First-principles data

monoclinic zirconium(IV) oxide, F dopant on an O site neighboring a La dopant on a Zr site, defect charge 0, O site with CN = 3, host d(O–Zr) = 2.05–2.16 Å
functional: r2SCAN meta-GGA
remark: such values missed their lab check
O 1s binding energy shift relative to defect-free bulk in the initial-state approximation (single atom 2.2 Å from the defect centre): -0.18 eV
O 1s binding energy shift relative to defect-free bulk in the initial-state approximation (single atom 2.3 Å from the defect centre): -0.13 eV
O 1s binding energy shift relative to defect-free bulk in the initial-state approximation (single atom 2.4 Å from the defect centre): -0.34 eV
O 1s binding energy shift relative to defect-free bulk in the initial-state approximation (single atom 2.6 Å from the defect centre): -0.10 eV
O 1s binding energy shift relative to defect-free bulk in the initial-state approximation (single atom 3.0 Å from the defect centre): 0.06 eV
O 1s binding energy shift relative to defect-free bulk in the initial-state approximation (single atom 3.2 Å from the defect centre): 0.02 eV